DFT results

HSE06 hybrid DFT predicts that CsRbHfCl<sub>2</sub>I<sub>4</sub> in Cm has a computed band gap of 3.41 eV.
HSE06 hybrid DFT predicts that ScAgZnAl in F-43m ((001)-plane biaxial strain: +1%) has a computed band gap of 0.00 eV.